1. BaPbSe2 [R-3m]: r²SCAN harmonic mean of the directional hole effective masses 0.402 m_e
2. NaScSe2 [R-3m]: AM05 V/N 22.9 Å³/atom
3. MgIr2Al3 [P4/mmm, no. 123]: r²SCAN V/N 15.4 Å³/atom
4. BaRhAsO6 [P312, no. 149], at the lattice parameters of BaRhSbO6: optPBE-vdW maximum site-projected spin moment 0.988 μB
5. Ca2AuZn3 [R-3m, no. 166]: TPSS V/N 19.7 Å³/atom
6. PdCu2 [C2/m, no. 12], +2.4% [100] uniaxial strain: r2SCAN+D3(BJ)-ATM V/N 12.7 Å³/atom
7. ZnSnP2 [P-4m2], +1% biaxial strain in the (001) plane: GGA-PBEsol V/N 22.5 Å³/atom
8. Pb3MgSe2Te2 [R3m, no. 160]: GFN1-xTB (tight binding) V/N 26.2 Å³/atom